{"formula": "PtAgCu2", "sg": "R-3m", "case": "-1.6% axial strain in the [0001] direction", "xc": "GGA-PBE", "remark": "doubtful", "strain-induced change in total energy [meV/atom]": 2.207}
{"formula": "rutile germanium(IV) oxide", "sg": "P42/mnm", "case": "under biaxial strain of -1.5% in the (001) plane", "xc": "r²SCAN", "strain-induced change in total energy [meV/atom]": 6.590, "average in-plane normal stress (+ tensile, − compressive) [GPa]": -6.456}